| crystal | symmetry | system | theory | result | measured |
|---|---|---|---|---|---|
| rhombohedral Cd₅ZnS₆ | R3 | (0001) biaxial strain, ε = -1% | MACE-MPA-0 (machine-learned potential) | energy relative to the unstrained cell 1.496 meV/atom; mean in-plane stress, positive in tension -0.963 GPa | - |
| rhombohedral AlNb₃ | R3̄m | - | DFT-PBEsol | density 7.471 g/cm³; mean distance to the nearest neighbour 2.730 Å; lattice constant a 9.285 Å; lattice constant c 2.730 Å; mean distance from the Nb site to its 8 nearest neighbours 2.805 Å | AlNb3 (Pm-3n): density 7.2 g/cm³ |
| monoclinic PtNi₃Ge₂Si₂ | Pm | (100) biaxial strain, ε = +2.4% | PET-OMat-S (machine-learned potential) | volume 14.0 Å³/atom | - |
| LiAuO | Fddd | - | DFT-r2SCAN | mean electron mass 1.25 m_e | - |